Crystal	Space group	System	Theory	Remark	Result	expt.
NiGaIO6	P-31c	-	DFT-r2SCAN	-	I–O nearest-neighbor distance 1.89 Å; Ga–O nearest-neighbor distance 1.97 Å; Ni–O nearest-neighbor distance 2.11 Å	-
Pt9InSn2	P4/mmm	-	DFT-r2SCAN	-	ε_2^inter(0.5 eV) 11; ε_2^inter(0.75 eV) 19; ε_2^inter(1 eV) 28; ε_2^inter(1.25 eV) 33; ε_2^inter(1.5 eV) 40; ε_2^inter(2 eV) 45	-
potassium hydrogen selenite	P-1	-	DFT-r2SCAN	-	B_0 24 GPa	-
Pt5AgZn4	P4/mmm	-	DFT-r2SCAN	-	unscreened free-electron (Drude) plasma energy 7.11 eV; −ε′/ε″ (633 nm) 0.40; absorptance averaged over the solar spectrum in the opaque limit 33 %; light transmittance τ_v of a 10 nm layer 28 %; spectral width of the indefinite-permittivity range 0.00 eV; average interband ε₂ between 800 and 2500 nm 19	-
CaPu(BO3)2	R-3	-	r²SCAN shifted to the HSE06 gap	-	optical absorption edge at 1 μm⁻¹ (direct transitions only) 3.27 eV; calculated offset of the absorption onset above the band gap 0.00 eV; optical absorption edge at 10 μm⁻¹ (direct transitions only) 4.68 eV; α_direct at λ = 589 nm 0.00 per μm; ideal solar cell efficiency for a 0.5 μm thick absorber with direct absorption only 1.6 %	-
Y3BiSe2	P-3m1	-	r²SCAN+rVV10	-	stiffness matrix element C11 124 GPa; stiffness matrix element C12 44.5 GPa; stiffness matrix element C13 59.2 GPa; stiffness matrix element C33 113 GPa; stiffness matrix element C44 62.7 GPa; stiffness matrix element C14 28.5 GPa	-
Ti2VGa	P4/mmm	-	DFT-r2SCAN	-	shear modulus 44.4 GPa; elastic modulus 119 GPa; Poisson ratio 0.35; ρ 5.75 g/cm^3; bulk modulus 130 GPa; universal anisotropy index A^U 3.2	-
RbPuV2O8	C2/m	-	r²SCAN+U	-	electron occupation of the 3d subshell per vanadium atom 2.9; mean energy of the filled vanadium 3d states measured from the valence band edge -3.10 eV; electron occupation of the 2p subshell per oxygen atom 4.7; mean energy of the filled oxygen 2p states measured from the valence band edge -2.20 eV	-
Mn2VF8	I-42m	-	r²SCAN+U	-	E_hull 86 meV atom⁻¹; ρ 4.21 g/cm^3	-
Hf4C2BiSe	P-6m2	-	DFT-r2SCAN	-	abs. cross section per particle volume (small sphere in water, 400–700 nm) 19 μm²/μm³; abs. cross section per particle volume (small sphere in water, 700–1350 nm) 5.4 μm²/μm³	-
Na3Sc3RuO8	R-3m	99Ru Mössbauer spectrum	DFT-r2SCAN	-	Ru isomer shift relative to Ru metal -0.30 mm/s; Ru quadrupole coupling constant 1.34 mm/s; electric field gradient V_zz at Ru 17.3 ×10²¹ V/m²; asymmetry parameter of the electric field gradient at Ru 0.85	-
Au3In2Sb	Cmcm	-	DFT-r2SCAN	-	size of the Sb NMR quadrupolar coupling C_Q 109 MHz; highest zero-field quadrupole resonance frequency of the Sb nuclei 32.6 MHz	-
MoNi15Al4	P4/mmm	-	DFT-r2SCAN	-	mean atomic volume 11 Å³ per atom	-
Sr2Pd3CuSb4	P-4m2	-	DFT-r2SCAN	-	abs. cross section per particle volume (small sphere in water, 400–700 nm) 26 μm²/μm³; abs. cross section per particle volume (small sphere in water, 700–1350 nm) 7.1 μm²/μm³	-
La3Ge3Si	Imm2	-	DFT-r2SCAN	-	calculated VBM–CBM gap 0.0 eV	-
Ca2Mg12Ga7	P-3	-	DFT-r2SCAN	-	electron occupation of the 4s subshell per gallium atom 1.6; band center ε_4s − E_F of occupied Ga states -6.23 eV; electron occupation of the 4p subshell per gallium atom 3.6; band center ε_4p − E_F of occupied Ga states -2.11 eV	-
SrCaRh2N2	P-4m2	-	DFT-r2SCAN	-	λ at the reflectance dip 530 nm; reflectance at the dip minimum 40 %	-
Ag2NiNpO6	R-3	-	r²SCAN+U	-	Np–O nearest-neighbor distance 2.02 Å; Ni–O nearest-neighbor distance 2.03 Å; Ag–O nearest-neighbor distance 2.25 Å	-
LaIrSiP	P4/nmm	-	DFT-r2SCAN	-	shear modulus 68.2 GPa; elastic modulus 171 GPa; Poisson ratio 0.25; ρ 8.09 g/cm^3; bulk modulus 111 GPa; universal anisotropy index A^U 0.77	-
VGa12Al6	R-3	-	DFT-r2SCAN	-	reflectivity for light of wavelength 450 nm 74 %; reflectivity for light of wavelength 550 nm 73 %; reflectivity for light of wavelength 633 nm 72 %; reflectivity for light of wavelength 650 nm 73 %	-
AgPbPuCl6	P42nm	-	r²SCAN+U	-	magnetization M 0.6 μ_B/atom	-
RbAgSO4	P31c	-	DFT-r2SCAN	-	electric field gradient V_zz at Rb -4.33 ×10²¹ V/m²; asymmetry parameter of the electric field gradient at Rb 0.00; size of the Rb NMR quadrupolar coupling C_Q 14.0 MHz; highest zero-field quadrupole resonance frequency of the Rb nuclei 6.98 MHz; electric field gradient V_zz at Ag 9.80 ×10²¹ V/m²; asymmetry parameter of the electric field gradient at Ag 0.00	-
ZrVSb	I4/mmm	-	DFT-r2SCAN	-	V–Sb nearest-neighbor distance 2.78 Å; Zr–Sb nearest-neighbor distance 2.91 Å	-
CaTbMo2O8	I-4	-	r²SCAN+U	-	in-plane (ab) electron effective mass 4.2 mₑ; effective mass of electrons along the crystallographic c axis 17 mₑ	-
LaScCo10	Pmmm	-	DFT-r2SCAN	-	magnetization M 1.3 μ_B/atom	-
H-phase Ti2AlN	-	-	DFT-r2SCAN	-	shear modulus 130 GPa; elastic modulus 310 GPa; Poisson ratio 0.19; ρ 4.35 g/cm^3; bulk modulus 168 GPa; universal anisotropy index A^U 0.04	shear modulus = 124 GPa (MAX phase, hexagonal), Young's modulus = 285 GPa (211 MAX phase), Poisson's ratio = 0.18 (MAX phase, hexagonal), density = 4.3 g/cm³, bulk modulus = 169 GPa (MAX phase)
TaFeRhGa	F-43m	-	DFT-r2SCAN	-	abs. cross section per particle volume (small sphere in water, 400–700 nm) 8.4 μm²/μm³; abs. cross section per particle volume (small sphere in water, 700–1350 nm) 4.4 μm²/μm³	-
RhPd3Ge2	Pmc21	-	DFT-r2SCAN	-	Pd–Ge nearest-neighbor distance 2.43 Å; Rh–Ge nearest-neighbor distance 2.50 Å	-
La2PdCu3	Pmm2	-	DFT-r2SCAN	-	mean atomic volume 21 Å³ per atom	-
Ca2MgF6	P42/mnm	-	DFT-r2SCAN	-	dE_g/dP 56.6 meV/GPa; calculated V(dE_g/dV) -4.57 eV; calculated a_V (lowest direct gap) -4.57 eV; bulk modulus 80.8 GPa	-
Mg14AgGa	Amm2	-	DFT-r2SCAN	-	electron occupation of the 4d subshell per silver atom 9.9; band center ε_4d − E_F of occupied Ag states -5.25 eV; electron occupation of the 4s subshell per gallium atom 1.8; band center ε_4s − E_F of occupied Ga states -6.07 eV; electron occupation of the 4p subshell per gallium atom 3.5; band center ε_4p − E_F of occupied Ga states -2.70 eV	-
ScRuGa3	Pm-3m	-	DFT-r2SCAN	metallic, and in good metals electrons carry most of the heat	electronic heat conductivity λ_e at room temperature by the Wiedemann–Franz–Lorenz law 25 W m⁻¹ K⁻¹; Pugh's ratio B/G 2.05; speed of longitudinal sound waves 5.41 km/s; shear sound velocity 2.94 km/s; v_m 3.28 km/s; θ_Debye 388 K; κ_ph,min 0.99 W m⁻¹ K⁻¹	-